Computed values

compound & symmetry & system & measured & method & remark & energy of formation [eV/atom] \\
\hline
Ca2H3AsO6 & P-62m, no. 189 & - & - & PBEsol+D3(BJ)-ATM & doubtful: it includes the strain energy of another functional's geometry & -1.72 \\
Hg5STe4 & R3m, no. 160 & - & - & LDA & - & -0.15 \\
Al4Nb3C6 & R-3m, no. 166 & - & - & GGA-PBE & - & -0.32 \\
KMnFeF6 & C2/c, no. 15 & - & - & PBE+U & - & -2.88 \\
MgCd2ZnO4 & Cm, no. 8 & - & - & GGA-PBEsol & - & -1.52 \\
DyNi6Ga6 & P6/mmm, no. 191 & - & - & GGA-PBE & - & -0.46 \\
AuPb2Sn2 & Ccc2, no. 37 & - & - & LDA & doubtful: it includes the strain energy of another functional's geometry & -0.06 \\
HgSO4 (mercuric sulfate) & Pmn21, no. 31 & - & formation enthalpy = -704.2 kJ/mol (orthorhombic, 298 K) & GGA-PBE & - & -0.99 \\
ScNbGa2 & Pmmm, no. 47 & - & - & RPBE & - & -0.38 \\
rock-salt tin monophosphide & Fm-3m, no. 225 & - & - & r²SCAN & doubtful: it includes the strain energy of another functional's geometry & -0.01 \\
Zr2S3Se & - & atomically thin sheet & - & r²SCAN & - & -1.73 \\
BaIr2B2 & I4/mmm, no. 139 & - & - & GGA-PBEsol & doubtful: it includes the strain energy of another functional's geometry & -0.47 \\
Ru2Ni6GeSi3 & Pm, no. 6 & - & - & SevenNet-l3i5 (machine-learned potential) & - & -0.46 \\
GeBiSbSe4 & I-4m2, no. 119 & - & - & r²SCAN & doubtful: it includes the strain energy of another functional's geometry & -0.19 \\
Y2ScInN4 & P2/m & - & - & revPBE & doubtful: it includes the strain energy of another functional's geometry & -1.06 \\
ZrTaCl6 & Fm-3m, no. 225 & - & - & GGA-PBE & doubtful: it includes the strain energy of another functional's geometry & -1.29 \\